Calculated properties

[r²SCAN+rVV10] clean tungsten (110) surface, H2 adsorbed on a full inhibitor layer of methanethiol (bound by MeSH → CH3S* + ½ H2; 8.1 per nm²), 1.48 nm² cell: closest H···H contact between the adsorbed molecule and the surface = 2.38 Å, adsorbate net charge from Bader analysis = 0.00 e
[rev-vdW-DF2//r²SCAN+rVV10] β-Si3N4(0001) with 6.0 OH and 6.0 NH per nm², carrying the product of O-H* + Mo(NtBu)2(NMe2)2 → O-Mo(NtBu)2(NMe2)* + HNMe2, H2 adsorbed, 1.50 nm² cell (remark: not checked against measurements; the precursor's own reaction is doubtful; the slab has a lower form): molecular adsorption energy (negative if bound) = -0.11 eV